## trigonal GaB2P2Sb in No. 156
HSEsol results
conduction-band effective mass: 0.31 m_0